DFT results

KNaCu2Te2 (11-20) surface [P-3m1], thickness t = 6.6 Å by DFT (r2SCAN) → electron affinity (EA) 2.53 eV
Ba3ZnN2O [P4/mmm], (110) surface, 14.4 Å film by DFT (r2SCAN) → electron affinity (EA) 1.80 eV